Crystal & Space group & Functional & ΔH$_f$ [eV atom⁻¹] \\
\hline
MoGeSiP6 & P1 & r2SCAN+rVV10 & -0.19 \\
FeAlO$_3$ & C2/m, No. 12 & r2SCAN+U & -2.50 \\